Within r²SCAN, an O atom (bonded to 2 In and 2 Zn; 3.42 Å from the defect) at interstitial H (charge -1; as a hydroxyl; nearest metals Zn at 2.5 Å, Zn at 2.6 Å, Zn at 2.6 Å, In at 2.7 Å and In at 2.7 Å) in a-InZnO (In:Zn = 1:2) (remark: such values missed their lab check; a learned potential made the glass; it may ionize in a larger cell; metals trap two of the electrons, and in HSE06 such forms are almost never as stable as charge +1; includes a lasting rearrangement of the glass) is found to have a ¹⁷O QCC (C_Q) of 1.25 MHz and an asymmetry ηQ of the quadrupole coupling tensor of 0.43.
An O atom (bonded to 2 Ga and 1 Zn; 3.29 Å from the defect) at interstitial H (charge -1; as H on metal; nearest metals Zn at 1.6 Å, Ga at 1.8 Å, Ga at 2.4 Å, Ga at 2.8 Å and Ga at 2.9 Å) in In-Ga-Zn oxide (amorphous, 1:4:1 metal atomic ratio) was studied in HSE06 on r2SCAN geometries (remark: such values missed their lab check; a learned potential made the glass; usually not the lowest form at this charge; includes a lasting rearrangement of the glass), where its ¹⁷O QCC (C_Q) equals 2.13 MHz.
Within HSE06 on r2SCAN geometries, an O atom (bonded to 1 Ga and 3 Zn; 3.85 Å from the defect) at an O vacancy (charge +2; the missing O was bonded to 1 Ga and 3 Zn; nearest metals Zn at 2.1 Å, Ga at 2.3 Å, Zn at 2.5 Å, Zn at 2.7 Å and Zn at 2.9 Å) in a-GaZnO (Ga:Zn = 1:2) (remark: such values missed their lab check; a learned potential made the glass; includes a lasting rearrangement of the glass; the sign means little, as η is near 1) is found to have a ¹⁷O QCC (C_Q) of 3.16 MHz.
Within LAK on r2SCAN geometries, an O atom (bonded to 2 In and 1 Ga; 3.63 Å from the defect) at interstitial H (charge +1; as a hydroxyl; nearest metals In at 2.7 Å, In at 2.8 Å, In at 3.0 Å, Ga at 3.2 Å and Ga at 3.3 Å) in amorphous InGaZnO4 of low density (5.53 g/cm³) (remark: such values missed their lab check; a learned potential made the glass; includes a lasting rearrangement of the glass) is found to have a ¹⁷O QCC (C_Q) of 4.58 MHz.
An O atom (bonded to 3 Ga at 1.82 to 1.89 Å) in amorphous form of Ga2O3 (quenched structure 8, no defects) was studied in HSE06 on r2SCAN geometries (remark: such values missed their lab check; a learned potential made the glass), where its ¹⁷O QCC (C_Q) equals 5.01 MHz.
Within r²SCAN, an O atom (bonded to 1 In, 1 Ga and 1 Zn at 1.82 to 2.06 Å) (the highest in coupling of 3 such) in In-Ga-Zn oxide (amorphous, 1:3:6 metal atomic ratio) (quenched structure 7, no defects) (remark: such values missed their lab check; a learned potential made the glass) is found to have a ¹⁷O QCC (C_Q) of 5.60 MHz and an asymmetry ηQ of the quadrupole coupling tensor of 0.36.
Within HSE06 on r2SCAN geometries, an O atom (bonded to 2 In and 1 Ga; 2.37 Å from the defect) at an O vacancy holding one H (charge -1; as H on metal; the missing O was bonded to 3 In and 1 Ga; nearest metals Ga at 1.7 Å, In at 2.0 Å, In at 2.4 Å, In at 2.7 Å and In at 2.9 Å) in a-InGaO (In:Ga = 1:1) (remark: such values missed their lab check; a learned potential made the glass; the structure isn't a minimum in HSE06; it may ionize in a larger cell; metals trap two of the electrons, and in HSE06 such forms are almost never as stable as charge +1) is found to have a ¹⁷O QCC (C_Q) of 5.42 MHz.
An O atom (bonded to 1 Ga and 3 Zn; 3.12 Å from the defect) at an O vacancy (charge +2; the missing O was bonded to 4 Zn; nearest metals Zn at 2.1 Å, Zn at 2.4 Å, Zn at 2.6 Å, Zn at 3.0 Å and Ga at 3.2 Å) in amorphous Ga-Zn oxide (Ga:Zn = 1:5) was studied in LAK on r2SCAN geometries (remark: such values missed their lab check; a learned potential made the glass; includes a lasting rearrangement of the glass), where its ¹⁷O QCC (C_Q) equals -2.15 MHz.